First-principles data

When the dissociation of gas-phase GeH2Br2⁺ into GeHBr2⁺ and H is calculated with ωB97M-V//ωB97X-D3(BJ) (remark: not checked against measurements), the dissociation energy at 0 K is 1.17 eV.

We ran RPBE//rev-vdW-DF2 on cyclo[C(CH3)CH2CH2CH2CH2] adsorbed on Ru(0001) (remark: the same calculation in rev-vdW-DF2 missed its lab check) and found that its formation energy referenced to gas-phase CH4 and H2 is 6.36 eV.

When Ti-doped m-Hf0.5Zr0.5O2 (P21/c), 12.5 cat% Ti (in-plane cell vectors of the polar phase's (001) plane scaled by 0% biaxial strain, own orientation of lowest energy, one special quasi-random Hf14Zr14Ti4O64 cell) is calculated with GGA-PBEsol (remark: not checked against measurements), the computed E_gap (counting any defect levels) is 3.04 eV.

When substitutional W on Mo sites at the (112)[1-10] symmetric tilt grain boundary of C11b-MoSi2 (Γ = 1/0.82 atoms/nm²) is calculated with GGA-PBEsol (remark: not checked against measurements), the Rice-Wang change in cleavage work per impurity atom (negative when embrittling), impurity left in place on cleavage is 0.11 eV.

We ran RPBE + transition-state theory with a kT/h prefactor on a Si dangling bond (backed by three Si) near the interface of Si2N2O on Si(001) (1.0 Å into the Si from interface 2, total charge 0, reaction: Si-H → H in one of that atom's back bonds) (remark: one path at one site in one model; the same calculation in HSE06 missed its lab check) and found that its decadic logarithm of the forward rate constant in 1/s, corrected for zero-point energy, at 125 °C is -5.8, its decadic logarithm of the forward rate constant in 1/s, corrected for zero-point energy, at 400 °C is 2.1, its log10 of the reverse-reaction rate per second with zero-point vibrational energy correction, 125 °C is 10.6 and its log10 of the reverse-reaction rate per second with zero-point vibrational energy correction, 400 °C is 11.8.

We ran ωB97M-V//ωB97X-D3(BJ) on dissociative electron attachment to gas-phase CH2I2 yielding CH2I⁻ + I (remark: not checked against measurements) and found that its thermodynamic energy threshold E_thr at 0 K is 0.97 eV.

We ran RPBE//r²SCAN+rVV10 on the etch step (*N)2(*NH)Si(NH2) + HF(g) → (*N)2(*NH)SiF + NH3(g) (HF replacing NH2, with a neighbouring group of the surface as the proton's relay) on a-Si3N4 surface at coverages of 4.3 nm⁻² for NH2 and 4.3 nm⁻² for NH (reacting Si initially has N nearest neighbors at 1.71, 1.71, 1.81 and 1.85 Å and loses its bond to the one at 1.71 Å, 1.16 nm² cell) (remark: r2SCAN+rVV10 missed its lab check on barriers; its edge-sharing tetrahedra may be unusually reactive; one patch of a glass that a learned potential made; one site of one small amorphous model; other bonds change too; the surface is metastable, as it has a lower form) and found that its activation barrier (from an intermediate) is 1.42 eV, its ΔETS vs. isolated reactants is 0.68 eV and its energy barrier for the reverse reaction, starting from an intermediate is 1.65 eV.

We ran transition-state theory with Eckart tunneling on r²SCAN-D4//ωB97X-D3(BJ) on the gas-phase silylation Rh(cod)Cp + SiH4 → Rh(SiH3)(cod) + CpH (cod: 1,5-cyclooctadiene) (remark: not checked against measurements; one step's saddle wasn't found in DFT) and found that its decadic logarithm of the reaction rate constant in cm³ per molecule per second at 100 °C in the high-pressure limit is -30.7, its decadic logarithm of the reaction rate constant in cm³ per molecule per second at 200 °C in the high-pressure limit is -26.3, its decadic logarithm of the reaction rate constant in cm³ per molecule per second at 300 °C in the high-pressure limit is -23.9 and its decadic logarithm of the reaction rate constant in cm³ per molecule per second at 400 °C in the high-pressure limit is -22.2.